Simulation summary

With RPBE, we obtain for Si diffusion in the Mo bulk (remark: the same calculation in r2SCAN missed its lab check) an energy of the substitutional Si above the most stable state of Si there of 0.00 eV and an energy of the pair of substitutional Si and a vacancy on Mo sites above the most stable state of Si there of 2.60 eV.